Relaxed structures from a DFT study of interstitial O in HfZrO4 (Pc)

They can include metastable forms and reference structures, such as a clean host or a free molecule. Learned potentials proposed many of the starting structures, and made any amorphous part.

A periodic cell (Hf24O97Zr24), relaxed in HSE06:
145
Lattice="-5.2731 -10.1022 5.0861 -5.25 5.0511 -10.1482 5.2808 -5.0511 -10.1641" pbc="T T T"
Zr -0.14 -1.181 -17.763
O -1.409 -4.864 -16.487
O -1.392 0.178 -16.49
O -0.706 -2.197 -15.948
Hf -2.453 -6.214 -15.222
Hf 0.193 -3.879 -15.226
Hf -2.436 -1.184 -15.225
O -3.806 -5.203 -13.957
O -1.177 -4.877 -13.966
O -1.171 0.179 -13.958
O -3.786 -0.169 -13.938
O -4.544 -7.925 -13.429
O -1.914 -7.234 -13.427
O 0.711 -2.875 -13.42
O -4.603 -2.849 -13.397
O -1.926 -2.174 -13.412
Zr -2.768 -8.923 -12.688
Zr -5.388 -6.258 -12.667
Zr -0.137 -6.247 -12.696
Zr -2.775 -3.868 -12.686
Zr 2.489 -3.871 -12.686
Zr -0.131 -1.181 -12.685
Zr -2.748 1.201 -12.673
O -4.026 -10.294 -11.413
O -1.391 -9.925 -11.416
O -4.031 -5.222 -11.415
O 1.226 -5.242 -11.419
O -1.399 -4.867 -11.437
O 3.853 -4.879 -11.418
O -3.976 -0.149 -11.377
O -1.379 0.199 -11.408
O -3.352 -7.904 -10.906
O -5.986 -7.251 -10.863
O -0.708 -7.252 -10.894
O 1.919 -2.86 -10.886
O -3.334 -2.843 -10.878
O -0.706 -2.182 -10.874
O -3.344 2.211 -10.869
O -5.87 -2.087 -10.662
Hf -5.076 -8.935 -10.156
Hf 0.2 -8.936 -10.167
Hf -2.447 -6.224 -10.173
Hf 2.814 -6.241 -10.152
Hf 0.19 -3.871 -10.164
Hf -2.438 -11.282 -10.145
Hf -5.073 -3.867 -10.121
Hf -2.428 -1.159 -10.143
Hf -5.077 1.198 -10.113
O -3.818 -10.278 -8.884
O -1.182 -9.923 -8.883
O -3.821 -5.218 -8.898
O 1.446 -5.22 -8.896
O -6.454 -4.873 -8.859
O -1.199 -4.861 -8.922
O 4.075 -4.878 -8.89
O -3.825 -0.174 -8.869
O -6.474 0.203 -8.861
O -1.195 0.189 -8.881
O -4.564 -7.908 -8.392
O 0.727 -7.909 -8.397
O -1.928 -7.22 -8.39
O -1.93 -12.288 -8.347
O -7.189 -7.222 -8.323
O 3.334 -7.229 -8.335
O -4.558 -2.875 -8.302
O 0.696 -2.882 -8.34
O -7.216 -2.156 -8.28
O -1.924 -2.158 -8.348
O -4.555 2.183 -8.318
Zr -0.138 -6.228 -7.663
Zr -0.157 -11.282 -7.594
Zr -2.786 -8.902 -7.624
Zr 2.463 -8.917 -7.6
Zr -5.412 -6.247 -7.602
Zr -8.059 -3.864 -7.589
Zr 2.479 -3.874 -7.603
Zr -2.791 -3.835 -7.645
Zr -5.429 -1.173 -7.606
Zr -0.163 -1.198 -7.612
Zr -2.78 1.182 -7.59
O -4.055 -5.189 -6.377
O -1.389 -4.807 -6.394
O -4.04 -10.271 -6.331
O 1.184 -10.258 -6.328
O -1.44 -9.909 -6.319
O -9.311 -5.23 -6.317
O 1.217 -5.241 -6.333
O -6.681 -4.861 -6.321
O -4.05 -0.185 -6.327
O -1.413 0.173 -6.325
O -3.43 -7.833 -5.932
O -0.737 -7.241 -5.949
O -0.732 -12.304 -5.801
O 1.888 -7.904 -5.782
O -5.992 -7.238 -5.785
O -8.621 -2.852 -5.778
O -3.34 -2.865 -5.79
O 1.914 -2.87 -5.775
O -5.979 -2.177 -5.777
O -0.708 -2.196 -5.792
O -3.346 2.187 -5.782
Hf -2.491 -6.14 -5.255
Hf 0.172 -13.98 -5.075
Hf -2.449 -11.289 -5.056
Hf -5.074 -8.918 -5.061
Hf 0.111 -8.885 -5.054
Hf -7.719 -6.218 -5.055
Hf -5.098 -3.852 -5.068
Hf 0.181 -3.884 -5.064
Hf -2.45 -1.191 -5.061
O -2.029 -7.633 -3.867
O -3.857 -10.311 -3.807
O -1.167 -10.027 -3.789
O -3.806 -5.272 -3.842
O -9.096 -5.228 -3.792
O -1.186 -5.017 -3.839
O -6.453 -4.875 -3.797
O -3.827 -0.191 -3.797
O -1.208 0.151 -3.785
O -4.555 -2.897 -3.261
O -1.91 -2.236 -3.277
O -1.944 -12.31 -3.247
O -4.576 -7.953 -3.208
O -7.2 -7.228 -3.246
O 0.692 -2.901 -3.244
O -1.92 -7.172 -2.532
Zr -5.422 -6.249 -2.527
Zr -2.776 -3.915 -2.541
Zr -0.155 -1.199 -2.514
Zr -2.855 -9.018 -2.43
Zr -0.036 -6.18 -2.446
O -4.026 -5.261 -1.265
O -4.057 -10.314 -1.238
O -1.404 -9.914 -1.224
O -1.363 -4.819 -1.25
O -5.983 -7.248 -0.704
O -3.347 -2.873 -0.744
O -0.713 -2.171 -0.688
O -3.352 -7.981 -0.568
Hf -2.455 -11.29 0.033
Hf -2.44 -6.235 0.024
Hf -5.113 -8.927 0.057
O -3.849 -10.305 1.294
O -3.84 -5.239 1.278
O -4.608 -7.945 1.869
